1. Cd8STe7 [Amm2], neutral Cd vacancy (site 1 of 4), 32-atom cell: WC computed largest gap near E$_F$ 0.687 eV, computed E$_{gap}$ (HOMO-LUMO) 0.000 eV
2. W$_2$STe$_3$ [P$\bar{3}$m1, #164], Nb at the W position (next to 6 Te), 8.33% Nb doping: GGA-PBEsol (remark: doubtful) net spin magnetic moment per cell 0.469 μB, largest on-site spin moment 0.096 μB
3. La$_3$Sn$_4$Bi [I4/mcm, #140], Pb at the Sn position, on 1 of 16 sublattice sites: HSE12s N(E) within ~0.4 eV of E$_F$ 0.473 states/eV per atom
4. LaCoPO(100) slab [P4/nmm, #129], film thickness 3.9 Å: LDA WF 4.21 eV
5. Co$_4$InSe$_8$ [F$\bar{4}$3m, #216], Ge at the In position, on 1 of 4 sublattice sites: r²SCAN a 10.20 Å, mean dopant-site bond length (CN = 4) 2.402 Å, relative change in volume per atom -0.963 %
6. In$_3$Ga$_2$As$_4$Sb(11$\bar{2}$0) slab [R3m, #160], film thickness 4.2 Å: r²SCAN ⟨d$_{NN}$⟩ 2.503 Å, film thickness (nucleus to nucleus) 3.296 Å, shortest interatomic distance 2.393 Å
7. YCuOSe [P4/nmm, #129], Pd at the Cu position, on 1 of 8 sublattice sites: optB88-vdW (remark: doubtful: it includes the strain energy of another functional's geometry) substitution energy E$_{sub}$ 0.57 eV
8. Y$_2$Cu$_3$GaGe$_4$ [C222, #21], Ag at the Cu position (4-fold site), on 1 of 9 sublattice sites: HSE12 N(E) within ~0.4 eV of E$_F$ 0.136 states/eV per atom
9. Y$_6$Au$_5$Sn [Cmmm, #65], neutral Sn on the Au site (site 2 of 3), supercell of 36 atoms: r²SCAN mean radial displacement of the defect's first coordination shell (positive outward) 0.072 Å, greatest distance moved by any host atom 0.093 Å
10. MgScPd$_4$Ga$_2$(10$\bar{1}$0) slab [R$\bar{3}$m, #166], film thickness 5.1 Å: optPBE-vdW (remark: doubtful: it includes the strain energy of another functional's geometry) E$_{surf}$ 1.25 J/m^2
11. Au$_3$Ag(100) slab [I4/mmm, #139], film thickness 8.1 Å: GGA-PBEsol E$_{surf}$ 1.20 J/m^2
12. Cd$_4$Hg$_3$SeTe$_6$ [P1, #1], As at the Te position (site 3 of 6), on 1 of 12 sublattice sites: PBEsol+D3(BJ) substitution energy E$_{sub}$ 0.96 eV